Simulation summary

trigonal PtS2 (#164) by PBE+D3(BJ) -> cell length a 3.580 angstrom, c lattice constant 4.664 angstrom, crystal density 8.317 g/cc, nearest-neighbor distance averaged over all atoms 2.392 angstrom, d_min(Pt–any atom) 2.392 angstrom; vs expt.: a = 3.543, c = 5.039 Å (Cd(OH)2 type, 293 K, X-ray powder diffraction), density = 7.66 g/cm³ (hexagonal, powder)
Bi-I by PBEsol (remark: doubtful: the k-mesh, or the interpolation on it, may be too coarse) -> density of states within about 0.4 eV of the Fermi energy 0.211 states/eV per atom